Simulation summary

orthorhombic Nb2F in Fmmm, No. 69 by PBEsol => calculated electronic band gap 0.0 eV